According to ωB97M-V//ωB97X-D3(BJ), the gas-phase dissociative ionization e⁻ + nBuSH → nPr⁺ (rearranged) + CH2SH + 2 e⁻ (parent molecule: 1-butanethiol) (remark: not checked against measurements) has a thermochemical threshold energy at 0 K of 10.58 eV.
At the CCSD(T)//ωB97X-D3(BJ) level, the dissociative (e,2e) reaction of gas-phase AlFI leading to neutral AlF and the I⁺ ion (remark: not checked against measurements) shows a thermochemical threshold energy at 0 K of 11.63 eV.
According to r2SCAN-D4//ωB97X-D3(BJ), the gas-phase ion-pair formation e⁻ + BMe2(NHtBu) → BMe(NHtBu)⁺ + CH3⁻ + e⁻ (remark: not checked against measurements) has a thermochemical threshold energy at 0 K of 9.71 eV.
At the PBE0-D3(BJ)//ωB97X-D3(BJ) level, the CrO<sub>2</sub>F⁺ + F + 2e⁻ channel in electron ionization of gaseous CrO<sub>2</sub>F<sub>2</sub> (remark: not checked against measurements) shows a thermochemical threshold energy at 0 K of 15.28 eV.
According to PBE0-D3(BJ)//ωB97X-D3(BJ), the reaction MoSCl<sub>3</sub>(g) + e⁻ → MoSCl<sub>2</sub>⁺(g) + Cl⁻(g) + e⁻ (remark: not checked against measurements) has a thermochemical threshold energy at 0 K of 8.61 eV.
At the B2GP-PLYP-D3(BJ)//ωB97X-D3(BJ) level, the gas-phase ion-pair formation e⁻ + GaMe2(NH2) → GaMe2⁺ + NH2⁻ + e⁻ (remark: not checked against measurements) shows a thermochemical threshold energy at 0 K of 9.21 eV.
According to CCSD(T)//ωB97X-D3(BJ), the gas-phase dissociative ionization e⁻ + CF3CH2I → CF3CH2 + I⁺ + 2 e⁻ (parent molecule: 1,1,1-trifluoro-2-iodoethane) has a thermochemical threshold energy at 0 K of 12.54 eV.
According to ωB97M-V//ωB97X-D3(BJ), the gas-phase dissociative ionization e⁻ + CuO → Cu⁺ + O + 2 e⁻ (remark: not checked against measurements) has a thermochemical threshold energy at 0 K of 10.54 eV.
According to CCSD(T)//ωB97X-D3(BJ), the NiH + H⁻ channel of DEA to gaseous NiH<sub>2</sub> (remark: not checked against measurements; a ground state's spin is unsure) has a thermochemical threshold energy at 0 K of 1.20 eV.
According to ωB97M-V//ωB97X-D3(BJ), NH<sub>2</sub>⁻ formation from ZrF(NH<sub>2</sub>) by gas-phase DEA with loss of neutral ZrF (remark: not checked against measurements; a ground state's spin is unsure) has a thermochemical threshold energy at 0 K of 3.52 eV.
According to ωB97M-V//ωB97X-D3(BJ), the gas-phase dissociative ionization e⁻ + BCl3(NMe3) → BCl2(NMe3) + Cl⁺ + 2 e⁻ (remark: not checked against measurements) has a thermochemical threshold energy at 0 K of 18.06 eV.
At the B2GP-PLYP-D3(BJ)//ωB97X-D3(BJ) level, the gas-phase dissociative electron attachment e⁻ + SbCl2(NMe2) → SbCl(NMe2) + Cl⁻ (remark: not checked against measurements) shows a thermochemical threshold energy at 0 K of -0.04 eV.
According to ωB97M-V//ωB97X-D3(BJ), the gas-phase ion-pair formation e⁻ + HNEtMe → NEtMe⁺ (rearranged) + H⁻ + e⁻ (parent molecule: ethylmethylamine) (remark: not checked against measurements) has a thermochemical threshold energy at 0 K of 8.34 eV.
According to ωB97M-V//ωB97X-D3(BJ), the gas-phase reaction e + GeCl<sub>2</sub>(NH<sub>2</sub>)<sub>2</sub> → NH<sub>2</sub>⁺ + GeCl<sub>2</sub>(NH<sub>2</sub>) + 2e (remark: not checked against measurements) has a thermochemical threshold energy at 0 K of 14.71 eV.
At the PBE0-D3(BJ)//ωB97X-D3(BJ) level, the gas-phase dissociative ionization e⁻ + Ru(tBu-dad) → Ru + tBu-dad⁺ + 2 e⁻ (tBu-dad: 1,4-di-tert-butyl-1,4-diazabutadiene) (remark: not checked against measurements; a ground state's spin is unsure; an atom's spin-orbit lowering may be too small) shows a thermochemical threshold energy at 0 K of 10.52 eV.
At the ωB97M-V//ωB97X-D3(BJ) level, the gas-phase dissociative electron attachment e⁻ + BH2(OH2) → BH2⁻ + H2O (remark: not checked against measurements; a ground state's spin is unsure; the neutral has a lower form) shows a thermochemical threshold energy at 0 K of 0.31 eV.